When monoclinic Li4S3OH4 in #6 is calculated with PBE0 (remark: doubtful: the cell and its end members may not have kept one structure), the energy relative to the composition-weighted average of LiOH and LiSH in their Ama2 forms is 23.50 meV per atom.